Calculated properties

Compound & Space group & Method & Mean Pb-site bond distance (CN = 6) [Å] \\
\hline
Pb3Ge5Se2Te6 & Cm, no. 8 & PBEsol & 3.169 \\